PBE+U predicts that CrNbVO6 in P42nm has a cell volume per atom of 10.8 Å^3/atom. r2SCAN+U predicts that LiMnSiO4 in Cmcm has a crystal density of 3.75 g/cc and a decomposition energy (negative if stable) of 40 meV per atom. r2SCAN gives Lu3PS3 in Pmmm a ΔH_f of -2.14 eV/atom. HSE06 predicts that AgAuF4 in Immm has a theoretical lowest direct bandgap of 3.35 eV. r2SCAN+U predicts that BaGdMoO4 in Cmcm has a net spin moment of 0.00 μB/atom. r2SCAN+rVV10 gives Rb2CoVS4 in Fddd a ΔH_f of -1.22 eV/atom. r2SCAN+rVV10 predicts that beta-SeO2 has a ΔH_f of -0.75 eV/atom. When SeO2 (P42/mbc) is measured, the formation enthalpy is -225.4 kJ/mol (298 K). r2SCAN+rVV10 gives LiBeAs in P63/mmc a crystal density of 3.26 g/cc and a cohesive energy (E_coh) of 3.40 eV/atom. When LiBeAs (ZrSiS type, P4/nmm) is measured, the density is 3.41 g/cm³ (single crystal).